AlCu<sub>2</sub>Pt<sub>2</sub>Ti<sub>2</sub>Zn in P-4m2 by DFT-r2SCAN -> mean Bader basin volume (Ti) 9.5 Å³, mean Bader basin volume (Pt) 24.2 Å³, mean Bader basin volume (Cu) 13.8 Å³, mean Bader basin volume (Zn) 12.1 Å³, mean Bader basin volume (Al) 6.5 Å³
BaAu2GeSe2S2 in C2 by r2SCAN+rVV10 -> mean Bader basin volume (Ba) 28.2 Å³, mean Bader basin volume (Au) 26.5 Å³, mean Bader basin volume (Ge) 14.0 Å³, mean Bader basin volume (Se) 30.1 Å³, mean Bader basin volume (S) 26.5 Å³